Simulation summary

When InAlP2 (P-4m2) with Si on 1.56% of the P sites (3.4×10²⁰ cm⁻³) (ordered alloy, periodic array of neutral dopants, at the undoped r2SCAN lattice, no spin-orbit coupling) is calculated with TASK on r²SCAN geometries (remark: not checked against measurements), the change in energy with doping of the lowest level split from the top of the valence band, for minority spin is -0.281 eV, the spectral weight of the lowest-lying minority-spin level derived from the valence-band edge is 8 %, the energy shift on doping of the second-lowest component of the split valence band maximum in the minority-spin channel is -0.092 eV, the minority-spin spectral weight carried by the second-lowest level arising from the splitting of the valence band maximum (VBM) is 36 %, the shift on doping of the third-lowest level into which the valence band edge splits, minority spin is 0.098 eV and the spectral weight of the third-lowest split valence-band-edge level in the minority-spin channel is 42 %.

We ran DFT (PBEsol) on an SnS-type monolayer of SnGeSSe (Ge and S above, Sn and Se below) (in a form with the polar displacement turned along the zigzag axis, on the polar form's lattice) (remark: not checked against measurements) and found that its E − E$_{polar}$ is 145.02 meV per 4-atom cell.

When the reaction Ru(EtCp)2* + O* → Ru(cyclo[C(CH2CH3)CCHCHCH])(EtCp)* + OH* on Ru(10-15) precovered with 5.9 O per nm² (1.69 nm² cell) is calculated with optB88-vdW//rev-vdW-DF2 (remark: the same calculation in rev-vdW-DF2 missed its lab check on clean surfaces' barriers; the layer rearranges into a higher form than its reference, and a lower one may exist; an adsorbate's ring lies on the surface, and has nearly left its metal; an adsorbed state may be short-lived; the search may have missed a lower arrangement of the layer), the reaction barrier referenced to the separately adsorbed reactants is 1.65 eV.

We ran r²SCAN+rVV10//rev-vdW-DF2 on scission of surface-bound AlH(CH$_{3}$) into surface-bound AlH and CH$_{3}$ on the Al/Ru termination of RuAl(110) (remark: the same calculation in rev-vdW-DF2 missed its lab check; the slab's lower magnetic state isn't used) and found that its intrinsic activation energy of the surface step, from the adsorbed reactant is 1.56 eV.

When near-interface regular Si–O bond, a-HfO$_{2}$ on a-SiO$_{2}$ (1.3 Å into the amorphous SiO2 from interface 1, total charge 0, reaction: among the atoms of Si-O + HCl, a step that breaks Cl-H and forms O-H and Si-Cl) is calculated with r²SCAN+rVV10 (remark: one path at one site in one model; a more direct path may be much lower; the climb out of an intermediate well exceeds this barrier; more than one step, with one saddle converged; not checked against measurements), the activation energy for the reverse reaction, E$_{a}$,r is 0.18 eV.

When V$_{2}$AlC (vanadium aluminum carbide) (P6$_{3}$/mmc) (MAX phase, shear system (10$\bar{1}$0)[$\bar{1}$2$\bar{1}$0], all other stress components held at zero) is calculated with DFT (PBEsol), the shear stress (true) at 1.4% applied shear strain is 1.96 GPa, the shear stress (true) at 3.5% applied shear strain is 4.81 GPa, the shear stress (true) at 7% applied shear strain is 9.20 GPa, the shear stress (true) at 10.5% applied shear strain is 13.4 GPa, the shear stress (true) at 14% applied shear strain is 17.4 GPa and the shear stress (true) at 17.5% applied shear strain is 20.9 GPa.

When the band of the scissor of SiH2 bonded to two O (one mode per cell) at the reacting site after the step O-H* + O-SiH2(NEt2)* → (O)2SiH2* + HNEt2 (earlier: SiH2(NEt2)2 binds at O-H and loses NEt2 as HNEt2) on OH-terminated amorphous InGaZnO$_{4}$ (6.9 OH nm⁻²) (1.2 nm² per periodic cell) is calculated with r²SCAN+rVV10 (remark: such values missed their lab check in r2SCAN+rVV10; one small patch, and a learned potential made the glass; the product may have lower forms), the harmonic normal-mode frequency is 996 cm^-1 and the harmonic freq. (deuterated, H → D) is 723 cm^-1.

We ran RPBE//rev-vdW-DF2 on the reaction SiH* → H* + Si* on Rh(100) (remark: not checked against measurements) and found that its ΔE of reaction with adsorbates at infinite separation is -0.12 eV.

When gaseous MoO2ClBr (name: bromochlorodioxomolybdenum) is calculated with binary-encounter-Bethe (BEB) theory on G0W0 levels//ωB97X-D3(BJ) (remark: not checked against measurements), the total cross section for ionization by electron impact at 12 eV is 0.0820 Å², the total cross section for ionization by electron impact at 15 eV is 1.49 Å², the total cross section for ionization by electron impact at 20 eV is 4.80 Å², the total cross section for ionization by electron impact at 30 eV is 9.23 Å², the total cross section for ionization by electron impact at 50 eV is 13.0 Å² and the total cross section for ionization by electron impact at 70 eV is 14.0 Å².

We ran PBEsol on HSE06 geometries on a complex of a Si-for-B substitution and a Si-for-B substitution in c-BN (charge +1, spin 1/2, about C2v symmetry, nucleus: Si with 4 N at 1.70 to 1.73 Å, part of the defect and with the most spin, mean of 2 alike) and found that its Voronoi spin population of the atom is 0.187 electrons.

We ran DFT (r2SCAN) on an O atom (bonded to 3 Ga; 2.72 Å from the defect) at an O vacancy holding one H (charge -1; as H on metal; the missing O was bonded to 3 Ga; nearest metals Ga at 1.6 Å, Ga at 1.7 Å, Ga at 2.1 Å, Ga at 3.2 Å and Ga at 3.6 Å) in Ga-Zn-O in the amorphous phase (Ga:Zn at. ratio 5:1) (remark: such values missed their lab check; a learned potential made the glass; metals trap two of the electrons) and found that its ¹⁷O NMR quadrupolar coupling parameter C_Q is 4.90 MHz and its quadrupolar asymmetry parameter η$_{Q}$ is 0.61.

When the H interstitial in ZnTe (zinc telluride) (spin magnetic moments of 0 and 1 μB in charge states +1 and 0, respectively) is calculated with DFT (r2SCAN) (remark: one charge is never the lowest (negative U); such energies were too low in their lab check), the vertical absorption energy for exciting an electron from the defect at charge 0 to the conduction band is 1.20 eV and the E$_{em}$^vert (h⁺ capture, initial q = 0) is 0.60 eV.

When the gas-phase dissociative electron attachment e⁻ + SbCl3(thf) → SbCl2(thf) + Cl⁻ (thf: tetrahydrofuran) is calculated with r²SCAN-D4//ωB97X-D3(BJ) (remark: not checked against measurements), the thermodynamic threshold energy at 0 K is -0.12 eV.

When the recoil ejection of WF2 from the surface of initially bare W(110), then modified (added F: 7.1 per nm²) (kick along the outward normal to the group WF2 as a whole with ligands that it shared with its neighbours, which has 10 W-W and 3 F-W bonds to the surface and whose W lies 1.55 Å below the highest atom, 0.85 nm² cell at 0 K) is calculated with DFT (r2SCAN), the average W–W bond distance to the substrate before the kick is 2.92 Å, the mean F-W bond length between it and the substrate before the kick is 2.17 Å, the mean internal W-F bond length of the group before the kick is 2.25 Å, the sum of Bader charges over the group's atoms prior to recoil is -1.02 e, the pre-kick Bader charge of the kicked W is 0.36 e and the pre-recoil average Bader net charge of the tungsten atoms bonded to it is 0.20 e.

We ran optB88-vdW//rev-vdW-DF2 on the reaction Ir(EtCp)* → Ir(cyclo[C(CH2CH2)CHCHCHCH])* + H* on Ir(100) (remark: this method puts whole depositions too far uphill; an adsorbate's ring lies on the surface, and has nearly left its metal) and found that its ΔE of reaction with adsorbates at infinite separation is -0.36 eV.

We ran HSE06 (partly with r²SCAN force constants) + T-matrix on an As-for-N substitution in GaN (gallium nitride) (uncharged) (remark: not checked against measurements) and found that its minimum resonant phonon-scattering frequency, sharp or broad, from the phase shifts δ(ω) is 3.5 THz.

We ran DFT (r2SCAN) on a complex of a Sc-for-Zr substitution and a Si-for-Zr substitution in monoclinic ZrO$_{2}$ (charge -1, C1 symmetry, atom: the defect's Si, with 4 O as neighbours) and found that its single-atom spring constant k$_{max}$ along the stiffest direction with all other atoms clamped is 41.7 eV/Å², its on-site IFC (intermediate axis, other atoms fixed) is 40.6 eV/Å² and its smallest eigenvalue of the on-site force-constant matrix with all other atoms held fixed is 28.0 eV/Å².

When Si dangling-bond defect of the Si_2O≡Si type near the interface of SiO$_{2}$ on Si(001) (1.2 Å into the Si from interface 1, total charge 0, reaction: Si-H + HCl → Si-Cl + H2) is calculated with HISS + transition-state theory with a kT/h prefactor (remark: one path at one site in one model; the reactants have a lower arrangement; not checked against measurements), the log10 of the zero-point-energy-corrected forward reaction frequency in Hz (s⁻¹) at 125 °C is 0.1 and the log10 of the zero-point-energy-corrected forward reaction frequency in Hz (s⁻¹) at 400 °C is 5.6.

We ran harmonic transition-state theory on r²SCAN+rVV10//rev-vdW-DF2 on the reaction HCN* → CH* + N* on Si-terminated NbSi2(10-12) precovered with 3.9 Si per nm² (1.53 nm² cell) (remark: the same calculation in rev-vdW-DF2 missed its lab check on clean surfaces' barriers; the surface itself rearranges; an adsorbed state may be short-lived; the search may have missed a lower arrangement of the layer) and found that its log10 of the reverse rate coefficient in s⁻¹ per surface site at 300 °C, for unit coverages of the reacting species is -4.4.

We ran r²SCAN+rVV10 on one Cd atom on free-standing monolayer 1T-ZrS2 with one S vacancy in the upper face (at the transition state for passing through) and found that its z coordinate relative to the sheet's mid-plane is -0.35 Å, its Q$_{B}$(Cd) is 0.06 e, its nearest-neighbour Cd–S distance is 2.54 Å, its nearest-neighbour Cd–Zr distance is 2.69 Å and its deformation energy, E$_{def}$, of the 2D sheet is 2.30 eV.

We ran optB88-vdW//rev-vdW-DF2 on H transfer from adsorbed SiHBr$_{3}$ to the Mo/Si-terminated tetragonal MoSi$_{2}$(110) surface to give SiBr$_{3}$* and H* (remark: the same calculation in rev-vdW-DF2 missed its lab check; it probably has a faster way to split; the saddle is mainly another motion than the bond's breaking) and found that its intrinsic activation energy of the surface step, from the adsorbed reactant is 0.37 eV and its energy of the activated complex relative to the reactant in the gas phase is -2.06 eV.

We ran HSE06 on r²SCAN geometries on a Ga atom (bonded to 4 O; to 5 O without the defect; 2.34 Å from the defect) at an O vacancy holding one H (charge +1; as H on metal; the missing O was bonded to 1 In, 1 Ga and 2 Zn; nearest metals Zn at 1.8 Å, Zn at 1.9 Å, In at 2.2 Å, Ga at 2.3 Å and Zn at 3.4 Å) in amorphous InGaZnO_x (In/Ga/Zn molar ratio 2/1/3) (remark: such values missed their lab check; a learned potential made the glass) and found that its C_Q(⁷¹Ga) is -19.6 MHz.

When a complex of an Al-for-Si substitution and a P-for-Si substitution in Si$_{2}$N$_{2}$O (Cmc2$_{1}$) (charge +1, spin 1/2, about C1 symmetry, nucleus: N with 2 Si at 1.69 to 1.71 Å and 1 Al at 1.80 Å, 2.88 Å from the atom with the most spin) is calculated with r²SCAN on HSE06 geometries, the ¹⁴N quadrupole coupling constant e²qQ/h is -0.94 MHz and the Voronoi spin population of the atom is 0.094 electrons.

When the band of the O-H stretch of OH bonded to two Hf (one mode per cell) at the reacting site before the step O-H* + O-HfCl3* → (O)2HfCl2* + HCl (earlier: HfCl4 binds at O-H and loses Cl as HCl; one surface proton had also moved) on hydroxyl-covered monoclinic HfO$_{2}$(001) with 7.6 bridged OH groups per nm² (1.1 nm² per periodic cell) is calculated with rev-vdW-DF2, the bond length averaged over the stretching bonds is 0.971 Å.